Calculated properties

Formula  Space group  System  Functional  Result
fluorite-type CoSi2  Fm-3m  -  PBEsol  density of states within about 0.2 eV of the Fermi energy 0.348 states/eV per atom; average electron speed at the Fermi level 7.451 10⁵ m/s
L12 YIn3  -  -  PBEsol  density of states within about 0.2 eV of the Fermi energy 0.470 states/eV per atom; Hill shear modulus 30.41 GPa; polycrystalline Young's modulus (Hill) 78.52 GPa; elastic tensor component C11 100.5 GPa; elastic tensor component C12 43.75 GPa; elastic tensor component C44 31.85 GPa
CuBi2S4  -  sheet, with the lattice vectors of MnBi2S4  WC  density of states within about 0.2 eV of the Fermi energy 0.531 states/eV per atom
rhombohedral TaNbC2  R-3m  -  LDA  density of states within about 0.2 eV of the Fermi energy 0.327 states/eV per atom; average electron speed at the Fermi level 7.741 10⁵ m/s
monoclinic GeSi3C6  Cm  -2.4% (010) biaxial strain  r2SCAN+D3(BJ)  density of states within about 0.2 eV of the Fermi energy 0.061 states/eV per atom
orthorhombic PdNiSi2  Pmn21  -  LDA  density of states within about 0.2 eV of the Fermi energy 0.266 states/eV per atom
MoSi2-type Cr2Al  -  -  LAK  density of states within about 0.2 eV of the Fermi energy 0.752 states/eV per atom; average electron speed at the Fermi level 3.140 10⁵ m/s
tetragonal MnCoPd3Ni3  P4mm  uniaxial strain ∥ [001]: -1%  PBE  density of states within about 0.2 eV of the Fermi energy 1.107 states/eV per atom; spin polarisation near the Fermi level -65.04 %; maximum site-projected spin moment 3.583 μB; E_strain 0.488 meV/atom; uniaxial stress (+ tensile, − compressive) -1.117 GPa
monoclinic WMo2GeSi5  Cm  uniaxial strain ∥ [010]: -3.6%  LAK  density of states within about 0.2 eV of the Fermi energy 0.068 states/eV per atom
tetragonal Mn3Ag2Cu5  P4/mmm  +0.8% (001) biaxial strain  LDA  density of states within about 0.2 eV of the Fermi energy 0.661 states/eV per atom; spin polarisation near the Fermi level -58.46 %; maximum site-projected spin moment 3.188 μB
beta′-ZnAg  Pm-3m  -  r2SCAN  density of states within about 0.2 eV of the Fermi energy 0.233 states/eV per atom; average electron speed at the Fermi level 14.69 10⁵ m/s
MoRh  R-3m  -1% biaxial strain in the (0001) plane  PBE  density of states within about 0.2 eV of the Fermi energy 0.939 states/eV per atom; average electron speed at the Fermi level 5.849 10⁵ m/s; E_strain 5.481 meV/atom; direction-averaged in-plane stress σip (positive for tension) -5.752 GPa